DFT results

| crystal | case | functional | remark | Q_Bader of Al (ground state) [e] | Bader charge on core-ionised Al, counting the hole's positive charge [e] |
|---|---|---|---|---|---|
| (0001) face of alpha-phase Al2O3, hydroxylated to 5.1 terminally bound and 5.1 bridge-bonded OH per nm² | surface Al atom (bonded to 3 O, and to Cl of the adsorbate; 1.7 Å below the adsorbate-free surface's top heavy atom) beside reacted SiH2Cl2 (split into ClH3OSi (with OH from the slab, with no bond to the surface) and Cl (on Al)), coverage 0.73 per nm² | r²SCAN on r²SCAN+rVV10 geometries | other products may be lower | 2.46 | 2.88 |